First-principles data

PBE0-D3(BJ)//ωB97X-D3(BJ) run on the gas-phase ion-pair formation e⁻ + CrOF → CrF⁺ + O⁻ + e⁻ (remark: not checked against measurements) finished: thermodynamic threshold energy at 0 K = 11.59 eV
PBE0-D3(BJ)//ωB97X-D3(BJ) run on gas-phase dissociative electron attachment e⁻ + i-C3F7 → C3F6⁻ + F, parent molecule: heptafluoroisopropyl radical (remark: not checked against measurements) finished: thermodynamic threshold energy at 0 K = 2.58 eV
r²SCAN-D4//ωB97X-D3(BJ) run on the gas-phase dissociative ionization e⁻ + WO2(NH2)2 → WO(NH2)2 + O⁺ + 2 e⁻ (remark: not checked against measurements) finished: thermodynamic threshold energy at 0 K = 21.20 eV
r²SCAN-D4//ωB97X-D3(BJ) run on the gas-phase dissociative ionization e⁻ + CF3CHF → C2HF3⁺ + F + 2 e⁻, parent molecule: 1,2,2,2-tetrafluoroethyl radical (remark: not checked against measurements) finished: thermodynamic threshold energy at 0 K = 12.75 eV
B2GP-PLYP-D3(BJ)//ωB97X-D3(BJ) run on gas-phase dissociative electron attachment e⁻ + TiCl3(acac) → TiCl2(acac)⁻ + Cl, acac: acetylacetonato (remark: not checked against measurements; a ground state's spin is unsure) finished: thermodynamic threshold energy at 0 K = 1.88 eV
r²SCAN-D4//ωB97X-D3(BJ) run on the gas-phase ion-pair formation e⁻ + CH3OO → OCH3⁺ (rearranged) + O⁻ + e⁻, parent molecule: methylperoxyl radical (remark: not checked against measurements) finished: thermodynamic threshold energy at 0 K = 8.62 eV
ωB97M-V//ωB97X-D3(BJ) run on dissociative attachment of a free electron to WOF₂ (gas phase, products WOF⁻ and F) (remark: not checked against measurements; a ground state's spin is unsure) finished: thermodynamic threshold energy at 0 K = 4.28 eV
B2GP-PLYP-D3(BJ)//ωB97X-D3(BJ) run on electron-induced dipolar dissociation of gaseous InF(NH₂) into InF⁺ and NH₂⁻ (remark: not checked against measurements) finished: thermodynamic threshold energy at 0 K = 10.16 eV
r²SCAN-D4//ωB97X-D3(BJ) run on dissociative attachment of a free electron to TiCl(NH₂)₂ (gas phase, products Ti(NH₂)₂⁻ and Cl) (remark: not checked against measurements) finished: thermodynamic threshold energy at 0 K = 4.85 eV
CCSD(T)//ωB97X-D3(BJ) run on the gas-phase ion-pair formation e⁻ + YMe3 → YMe2⁺ + CH3⁻ + e⁻ (remark: not checked against measurements) finished: thermodynamic threshold energy at 0 K = 8.55 eV
B2GP-PLYP-D3(BJ)//ωB97X-D3(BJ) run on the gas-phase ion-pair formation e⁻ + ZrCl2(NMe2)2 → ZrCl(NMe2)2⁺ + Cl⁻ + e⁻ (remark: not checked against measurements) finished: thermodynamic threshold energy at 0 K = 7.63 eV
B2GP-PLYP-D3(BJ)//ωB97X-D3(BJ) run on gas-phase electron-impact dissociative ionization e + ZrOF → ZrO⁺ + F + 2e (remark: not checked against measurements) finished: thermodynamic threshold energy at 0 K = 13.07 eV
r²SCAN-D4//ωB97X-D3(BJ) run on the gas-phase dissociative ionization e⁻ + CH2CHO → HCO⁺ + CH2 + 2 e⁻, parent molecule: vinoxy radical (remark: not checked against measurements) finished: thermodynamic threshold energy at 0 K = 12.58 eV
PBE0-D3(BJ)//ωB97X-D3(BJ) run on gas-phase dissociative electron attachment e⁻ + furan → C4H3O (SMILES [c]1ccoc1) + H⁻ (remark: not checked against measurements) finished: thermodynamic threshold energy at 0 K = 4.41 eV
r²SCAN-D4//ωB97X-D3(BJ) run on gas-phase dissociative ionization e⁻ + ZrCpCl2 → ZrCl2⁺ + Cp + 2 e⁻ (remark: not checked against measurements) finished: thermodynamic threshold energy at 0 K = 11.78 eV
ωB97M-V//ωB97X-D3(BJ) run on dissociative ionization of gaseous YCl₃(NH₃) into YCl₂(NH₃) + Cl⁺ + 2 e⁻ by electron impact (remark: not checked against measurements) finished: thermodynamic threshold energy at 0 K = 18.73 eV